* CaCuV4O12 (P-1), (001) in-plane biaxial strain of -0.75%: PET-OMat-S (machine-learned potential) volume 14.0 Å³/atom